At the r²SCAN+rVV10 level, the reaction MoO2Br2 → MoO2* + Br* + Br* (in which further bonds part too) on clean C54-TiSi₂(001) (supercell area of 1.57 nm²) (remark: this method missed its lab check on barriers; a lower path may exist; includes a rearrangement of the surface; its electronic state is in doubt; other bonds change too; the slab has a lower form) shows an activation barrier (from the adsorbed state) of 0.06 eV. According to rev-vdW-DF2//r²SCAN+rVV10, the etch step (*O)3SiCl + HF(g) → (*O)3SiF + HCl(g) (HF replacing Cl) on SiO₂(101) (α-cristobalite, 4.9 Cl/nm²) (in-plane cell area of 1.63 nm²) (remark: r2SCAN+rVV10 missed its lab check on barriers) has an activation barrier (from the adsorbed state) of 1.24 eV, a transition-state energy (relative to the separated reactants) of 1.03 eV, a reverse barrier (from the adsorbed products) of 1.69 eV and an overall barrier (largest rise from any state to a later one, desorption included) of 1.24 eV. At the rev-vdW-DF2//r²SCAN+rVV10 level, the reaction AlMe2(OiPr) → C5H12AlO* + H* (by C-H scission, on the surface's metal atoms; AlMe2(OiPr) = isopropoxodimethylaluminium) on clean (100)-oriented TiN surface (supercell area of 1.16 nm²) (remark: r2SCAN+rVV10 missed its lab check on barriers) shows an activation barrier (from the adsorbed state) of 1.92 eV and a transition-state energy (relative to the separated reactants) of -0.52 eV. At the rev-vdW-DF2//r²SCAN+rVV10 level, the etch step (*Si)2SiCl2 + Cl(g) → (*Si)SiCl3 + *Si• (Cl• breaking the Si-Si back bond; once the site has reacted with 1 Cl2) on dimer-reconstructed Si(100)-(2×1) surface with each dimer atom capped by one Cl (cell area 1.18 nm²) (remark: r2SCAN+rVV10 missed its lab check on barriers; includes the strain of a crowded layer; semilocal DFT tends to lower or remove radicals' barriers; the path was followed in a higher electronic state; the saddle may be that of another motion) shows an activation barrier (from the adsorbed state) of 0.12 eV and a reverse barrier of 2.01 eV. At the rev-vdW-DF2//r²SCAN+rVV10 level, the reaction NH3(g) + CH3* → NH2* + CH4(g) (exchange with a surface group; the molecule's H atom bonds to the surface group's C atom, and the rest of the molecule stays on the surface) at a surface Ga atom on otherwise uncovered (112̄0) surface of GaN (adjacent N-H group, surface supercell of 1.14 nm²) (remark: not checked against measurements; the products lie above the transition state; the saddle covers only part of the step) shows an activation barrier (from the adsorbed state) of 1.72 eV, a transition-state energy (relative to the separated reactants) of 0.10 eV and an overall barrier (largest rise from any state to a later one, desorption included) of 1.81 eV. According to r²SCAN+rVV10, the reaction Si-H* + BCl3 → Si-Cl* + BHCl2 on Si₀.₅Ge₀.₅(100)-(2×1):H (1 H per dimer atom) (supercell area of 1.22 nm²) (remark: this method missed its lab check on barriers; one random arrangement of the alloy) has an activation barrier (from the adsorbed state) of 0.59 eV and a transition-state energy (relative to the separated reactants) of 0.30 eV. According to optB88-vdW//r²SCAN+rVV10, the reaction [C4H9O3P]H* + Ru(EtCp)2 → [C4H9O3P]Ru(EtCp)* + EtCpH (Ru(EtCp)2 = bis(ethylcyclopentadienyl)ruthenium) at a full inhibitor layer of butylphosphonic acid (bound by BuPO3H2 + OH* → PC4H10O3* + H2O; 5.6 per nm²) on OH-covered Cu₂O(100) (5.6 bridging OH per nm²), a model for native Cu oxide (supercell area of 1.43 nm²) (remark: not checked against measurements; a surface atom is drawn up, over an unknown barrier; crowded by its periodic images; from a constrained structure, not a true saddle) has an activation barrier (from the adsorbed state) of 8.45 eV. According to RPBE//r²SCAN+rVV10, the etch step *MoO2 + *Cl → MoO2Cl(g) (the Mo is an adatom, and takes Cl from the terrace) on Mo(110) with 3.6 Cl per nm² on its terrace (1.12 nm² cell) (remark: not checked against measurements; a higher saddle may lie on the way) has an activation barrier of 0.32 eV and a reverse barrier (from the adsorbed products) of 0.27 eV. According to optB88-vdW//r²SCAN+rVV10, the reaction N-H* + Ru(PhEt)(Et-chd) → N-Ru(Et-chd)(PhEt·H)* (Ru(PhEt)(Et-chd) = (1-ethyl-1,4-cyclohexadiene)(ethylbenzene)ruthenium) on amorphous Si₃N₄, surface groups: 4.3 NH₂/nm² + 4.3 NH/nm² (supercell area of 1.16 nm²) (remark: r2SCAN+rVV10 missed its lab check on barriers; a lower path may exist; crowded by its periodic images; its edge-sharing tetrahedra may be unusually reactive; one patch of a glass that a learned potential made; the adsorbed and transition states count from slightly different forms of the surface; the reference surface relaxed to a lower form; the slab has a lower form) has an activation barrier (from the adsorbed state) of 1.89 eV. At the r²SCAN+rVV10 level, the reaction MoOCl4 → MoOCl3* + Cl* on clean Cu(111) surface (supercell area of 0.88 nm²) (remark: this method missed its lab check on barriers) shows an activation barrier (from the adsorbed state) of 0.27 eV and a transition-state energy (relative to the separated reactants) of -2.75 eV.